We ran r2SCAN+U on K3Cr(PO4)2 (C2/m) and found that its cell volume per atom is 13.2 A^3/atom.
When Cs2NaTlBi2 (Ibam) is calculated with r2SCAN with spin–orbit coupling, the bandgap (r2SCAN, SOC included) is 0.00 eV.
When SrCaN4 (C2) is calculated with r²SCAN, the bulk modulus K is 68 GPa.
When Fr3RbF4 (Cmmm) is calculated with r²SCAN, the DOS effective mass md* of the conduction band is 0.36 mₑ, the conduction band effective density of states Nc at 300 K is 5.5e+18 cm^-3, the spacing of the two lowest CBs is 0.85 eV, the hole effective mass mh* is 2.0 mₑ, the hole density-of-states effective mass is 7.5 mₑ and the effective DOS Nv (T = 300 K) is 5.1e+20 cm^-3.
When UIBrF (R3m) is calculated with r2SCAN+rVV10, the bromine 4p occupation number per atom is 5.3, the VBM-referenced center of mass of the occupied Br 4p partial DOS is -4.25 eV, the fluorine 2p occupation number per atom is 5.4 and the VBM-referenced center of mass of the occupied F 2p partial DOS is -7.45 eV.
We ran r2SCAN+U+rVV10 shifted to the HSE06 gap on Sr2CrO3Br (P4/nmm) and found that its zero-frequency electronic refractive index is 1.95, its high-frequency relative permittivity is 3.80, its n at 589 nm is 1.99, its optical birefringence (λ → ∞) is 0.021, its 589 nm birefringence is 0.020 and its Abbe value is 33.
We ran r2SCAN+rVV10 on C11H8HgI3N3O (C2/m) and found that its heat of formation is -0.07 eV per atom.
We ran r2SCAN+rVV10 on ZrSb (P6_3/mmc) and found that its small-sphere absorption in water over the 400–700 nm range is 14 μm²/μm³ and its small-sphere absorption in water over the 700–1350 nm range is 7.3 μm²/μm³.
We ran r²SCAN on TaNb4Mn5 (P4/mmm) and found that its elastic constant C11 is 464 GPa, its elastic constant C12 is 122 GPa, its elastic constant C13 is 122 GPa, its elastic constant C33 is 465 GPa, its elastic constant C44 is 81.7 GPa and its elastic constant C66 is 81.8 GPa.
When ScZr2Cu4Si4 (Immm) is calculated with r²SCAN, the small-sphere absorption in water over the 400–700 nm range is 11 μm²/μm³ and the small-sphere absorption in water over the 700–1350 nm range is 4.7 μm²/μm³.
When CdVO3 (Pnma) is calculated with r2SCAN+U shifted to the HSE06 gap, the zero-frequency electronic refractive index is 2.04, the high-frequency relative permittivity is 4.17, the n at 589 nm is 2.11, the optical birefringence (λ → ∞) is 0.151, the 589 nm birefringence is 0.163 and the Abbe value is 16.
We ran r²SCAN on LaCoRuGa2 (I-4m2) and found that its Fermi-level DOS projected onto La 5d orbitals (per eV per La atom) is 0.34, its Fermi-level DOS projected onto La 4f orbitals (per eV per La atom) is 0.037, its Fermi-level DOS projected onto Co 3d orbitals (per eV per Co atom) is 0.43, its Fermi-level DOS projected onto Ru 4d orbitals (per eV per Ru atom) is 0.25, its Fermi-level DOS projected onto Ga 4s orbitals (per eV per Ga atom) is 0.013 and its Fermi-level DOS projected onto Ga 4p orbitals (per eV per Ga atom) is 0.20.
We ran HSE06 on InF2 (C2/m) and found that its calculated bandgap is 3.30 eV.
We ran r²SCAN on C15 Laves phase CeRh2 and found that its elastic shear modulus is 50.5 GPa, its Young's modulus is 136 GPa, its Poisson's ratio (μ) is 0.35, its calculated density is 10.6 g cm⁻³, its bulk modulus (K) is 146 GPa and its universal anisotropy index (5G_V/GR + KV/KR − 6) is 0.85. Experimentally, it has a bulk modulus of 70 GPa (approximate value).
We ran r²SCAN on Ta3V3Ir2 (R32) and found that its bulk modulus K is 255 GPa.
When C4H8AgN3S (P2_1/m) is calculated with r2SCAN+rVV10, the in-plane electron effective mass is 4.0 mₑ, the DOS effective mass md* of the conduction band is 7.9 mₑ, the conduction band effective density of states Nc at 300 K is 5.5e+20 cm^-3, the spacing of the two lowest CBs is 0.00 eV, the hole effective mass mh* is 11 mₑ and the hole eff. mass (in-plane) is 12 mₑ.
We ran r2SCAN+rVV10 on La4PTe3 (Cmmm) and found that its elastic constant C44 is 19.4 GPa, its elastic constant C55 is 68.9 GPa and its elastic constant C66 is 19.5 GPa.
When Ba4PuNb3O12 (Im-3m) is calculated with r2SCAN+U, the Fermi-level DOS projected onto Ba 5d orbitals (per eV per Ba atom) is 0.029, the Fermi-level DOS projected onto Pu 6d orbitals (per eV per Pu atom) is 0.17, the Fermi-level DOS projected onto Pu 5f orbitals (per eV per Pu atom) is 0.11, the Fermi-level DOS projected onto Nb 4d orbitals (per eV per Nb atom) is 0.69 and the Fermi-level DOS projected onto O 2p orbitals (per eV per O atom) is 0.028.
When In5Se6 (C2/m) is calculated with r2SCAN+rVV10, the indium 5s occupation number per atom is 1.2, the centre of gravity of the occupied In 5s states with respect to the Fermi energy is -5.42 eV, the indium 5p occupation number per atom is 1.5, the selenium 4p occupation number per atom is 4.5 and the centre of gravity of the occupied Se 4p states with respect to the Fermi energy is -3.66 eV.
We ran r²SCAN on Fe3Ni2 (R-3m) and found that its energy width ΔE of the hyperbolic window is 0.00 eV and its average interband contribution to Im(ε) in the 800–2500 nm range is 22.
When Cs2HfBrCl5 (I4mm) is calculated with r2SCAN+rVV10, the Hf–Cl nearest-neighbor distance is 2.45 Å, the Hf–Br nearest-neighbor distance is 2.62 Å and the Cs–Cl nearest-neighbor distance is 3.66 Å.
We ran r2SCAN+rVV10 shifted to the HSE06 gap on RbK2InI4 (P2/m) and found that its n(589 nm) nearly ⊥ bc is 1.97, its refractive index for 589 nm light polarised parallel to the b-axis is 1.98 and its refractive index at 6° from [001] at a wavelength of 589 nm is 1.99.
We ran r²SCAN on CaZn2Ga3 (P6/mmm) and found that its cell volume per atom is 18.6 A^3/atom.
We ran r²SCAN on Na4Np3PuS8 (R-3m) and found that its net magnetic moment μ is 1.06 μB per atom.
When Ba5LaS6 (C2/m) is calculated with r2SCAN+rVV10, the interband contribution to ε2 at 3 eV is 0.06 and the interband contribution to ε2 at 5 eV is 3.7.
When Ca2NpN3 (C2/m) is calculated with r²SCAN, the cell volume per atom is 14.8 A^3/atom.
We ran HSE06 on C6H8Mn3O10P2 (P2_1/c) and found that its calculated direct band gap is 4.70 eV.
We ran r²SCAN on Zr5Al2C3 (R-3m) and found that its resistivity–mean free path product along the worst axis is 99.2 ×10⁻¹⁶ Ω m².
We ran r²SCAN on Mn3C (trimanganese carbide) (Pnma) and found that its elastic constant C44 is 39.3 GPa, its elastic constant C55 is 119 GPa and its elastic constant C66 is 107 GPa.
When RbCuMoCl6 (C2) is calculated with r2SCAN+U+rVV10, the EFG Vzz (Rb) is -3.69 ×10²¹ V/m², the Rb-site field-gradient asymmetry parameter is 0.10, the absolute value of the nuclear quadrupole coupling constant of rubidium is 11.9 MHz, the highest Rb NQR frequency is 5.96 MHz, the EFG Vzz (Cu) is -16.7 ×10²¹ V/m² and the Cu-site field-gradient asymmetry parameter is 0.01.
When IrPt2Al3 (P4/mmm) is calculated with r²SCAN, the reflectance at a wavelength of 450 nm is 45 %, the reflectance at a wavelength of 550 nm is 44 %, the reflectance at a wavelength of 633 nm is 49 % and the reflectance at a wavelength of 650 nm is 51 %.
We ran r²SCAN on the 193Ir Mössbauer spectrum of CrIr2Pd (R-3m) and found that its iridium isomer shift referenced to metallic iridium is 0.65 mm/s.